{"formula": "Cr1 F6 K3", "sg": "Fm3̄m", "xc": "r2SCAN+U", "net spin moment [Bohr magnetons per atom]": 0.30}
{"formula": "Hf3 N8 Y5", "sg": "R3̄m", "xc": "r2SCAN", "ε″ (interband, 0.5 eV)": 9.3, "ε″ (interband, 0.75 eV)": 2.5, "ε″ (interband, 1 eV)": 1.3, "ε″ (interband, 1.25 eV)": 0.79, "ε″ (interband, 1.5 eV)": 0.54, "ε″ (interband, 2 eV)": 0.28}